We ran HSE06 on r²SCAN geometries on an O atom (bonded to 3 Zn; to 1 In and 3 Zn without the defect; 3.65 Å from the defect) at an O vacancy (charge 0; the missing O was bonded to 1 In, 1 Ga and 2 Zn; nearest metals Ga at 1.8 Å, In at 2.3 Å, Zn at 2.5 Å, Zn at 2.5 Å and Zn at 3.2 Å) in glassy InGaZnO₄ (remark: such values missed their lab check; a learned potential made the glass) and found that its ¹⁷O quadrupole coupling constant (C_Q) is 4.23 MHz.